Q: What does r2SCAN give for rhombohedral AgZnAl2 (space group R-3m)?
A: The calculated band gap is 0.00 eV.

Q: What does r2SCAN give for orthorhombic Sr2YCu3O7 (space group Pmmm)?
A: The calculated band gap is 0.00 eV.

Q: What does HSE06 give for NaCl-type terbium bismuthide (remark: 4f levels left out)?
A: The calculated band gap is 0.00 eV.

Q: What does HSE06 give for DyHoCF2 (space group P3m1) (remark: 4f levels left out)?
A: The calculated band gap is 1.90 eV.